Computed values

O at the Σ7 (0001) twist grain boundary in hcp Ru, most stable interstitial site, one solute atom per 1.33 nm² | DFT (r2SCAN) (remark: this method missed its lab check) | solute trapping energy relative to an interstitial site in bulk Ru, negative if trapped -1.23 eV